At the transition-state theory on optB88-vdW//r2SCAN+rVV10 (no better than guessing on published processes) level, the initial uptake of bis(ethylcyclopentadienyl)ruthenium after the inhibitor benzotriazole (100 Pa; a layer with a one-molecule gap in each cell wherever it stays) on clean TiN(100) versus NH2/NH-terminated amorphous Si3N4 (4.3 and 4.3 nm⁻², respectively) (partial pressure of the precursor: 10 Pa) (remark: r2SCAN+rVV10 missed its lab check on sticking probabilities; first steps on ideal surfaces, not a film's selectivity; one patch of a glass that a learned potential made; the limits are for a further step that takes 1 s or no time; the slab has a lower form; this approach missed its lab check on selectivity; uptake on TiN(100) may be too low) shows a lower end of the estimated range of log10 of the TiN(100) versus Si3N4 uptake-rate ratio at 150 °C of -37.8 and an upper limit of lg(R_TiN(100)/R_Si3N4) at T = 150 °C of -15.0.